At the HSE06 on r2SCAN geometries level, an O atom (bonded to 1 In and 2 Ga; 2.63 Å from the defect) at an O vacancy (charge 0; the missing O was bonded to 1 In, 2 Ga and 1 Zn; nearest metals Ga at 1.6 Å, In at 2.1 Å, Ga at 2.2 Å, Zn at 2.5 Å and Ga at 2.9 Å) in InGaZnO4 in a low-density amorphous state at 4.75 g/cm³ (remark: such values missed their lab check; a learned potential made the glass) shows a ¹⁷O quadrupole coupling C_Q (eQV_zz/h) of 5.53 MHz. According to transition-state theory on ωB97M-V//r2SCAN+rVV10, the reaction Ru(tmm)(CO)3 → Ru(tmm)(CO)2* + CO (Ru(tmm)(CO)3 = tricarbonyl(trimethylenemethane)ruthenium) at a full inhibitor layer of trimethoxy(propyl)silane (bound by Si(nPr)(OMe)3 + H* → SiC5H13O2* + CH4O; 2.8 per nm²) on amorphous SiO2 with 4.1 OH/nm² (1.45 nm² cell, gas at 10 Pa) (remark: not checked against measurements; a structure isn't fully relaxed; from a constrained structure, not a true saddle; one patch of a glass that a learned potential made; the slab has a lower form; with estimated vibrations) has a log10 k_fwd (k_fwd in s⁻¹, adsorbed reactant) at 250 °C of -49.0. At the a mean-field microkinetic model on rev-vdW-DF2 (worse than guessing on published processes) level, thermal atomic layer deposition of Ru on Ru(10-15) from Ru(Me-amd)2(CO)2 and H2O, with the metal precursor dosed first (doses: 10 Pa for 2 s then 100 Pa for 10 s, with 5 s purges, Me-amd: N,N'-dimethylacetamidinate) (remark: this model missed its lab check; every site acts as a step edge in the model; the precursor already loosens a ligand as it lands; the model has no sink for the precursor's carbon, so any that stays limits growth; no sign that the precursor is stable; the precursor may go on decomposing, so the real window may end far lower; the film may be impure; by-products leave only because the model's crowding weakens their binding; near this end, growth that counts as self-limited may still rise with the dose) shows a highest temperature of the ALD window, scanned from 50 to 400 °C of 400 °C. According to HSE06 hybrid DFT, Si on Hf's site in monoclinic HfO2 (P21/c) (charge +1, spin 1/2, about C1 symmetry, nucleus: O with 3 Hf at 2.07 to 2.19 Å and 1 O at 2.19 Å, with the most spin) has a ¹⁷O isotropic hyperfine coupling constant of -73.0 MHz, a ¹⁷O dipolar hyperfine coupling T (A∥ = a_iso + 2T) of -81.4 MHz, a nuclear quadrupole coupling constant of ¹⁷O of -7.36 MHz, an asymmetry parameter η of 0.03, a N↑ − N↓ in the atom's Voronoi cell of 0.499 electrons and an atomic s spin population ρ_s (PAW sphere) of 0.012 electrons.